formula	space group	functional	result
YbGa2Ge3	Cmc21, No. 36	r2SCAN	g(EF) 0.18 per eV per atom
AcPaS4	P4/mmm	r2SCAN+rVV10	cell volume per atom 24.9 Å³/atom
BaEuAg2Te2F2	P4mm	r2SCAN + spin-orbit coupling	spin magnetization 0.43 T
Li2UTiS4	P2/m, No. 10	r2SCAN	closest Ti–S contact distance 2.58 Å; closest Li–S contact distance 2.61 Å; closest U–S contact distance 2.68 Å